DFT results

- Zn8Ag3Sc [P3m1]: r²SCAN bulk modulus B_0 97 GPa
- TaCsI6 [C2/c]: r2SCAN+rVV10 bulk modulus B_0 14 GPa
- FeRh6Al [C2/m]: r²SCAN bulk modulus B_0 242 GPa
- MgAl8 [I4/mmm]: r²SCAN bulk modulus B_0 83 GPa
- Ga2Cu2ScY [P-3m1]: r²SCAN bulk modulus B_0 96 GPa
- CaYPd4Sn2 [P-6m2]: r²SCAN bulk modulus B_0 90 GPa
- Ru3TiO8 [Immm]: r²SCAN bulk modulus B_0 255 GPa
- SnCa2S [R-3m]: r2SCAN+rVV10 bulk modulus B_0 48 GPa
- CuAl [P6/mmm]: r²SCAN bulk modulus B_0 116 GPa
- VRhPd [Cmcm]: r²SCAN bulk modulus B_0 218 GPa
- Ta4Cr9 [R-3m]: r²SCAN bulk modulus B_0 221 GPa
- ZnAuScCa [P4mm]: r²SCAN bulk modulus B_0 64 GPa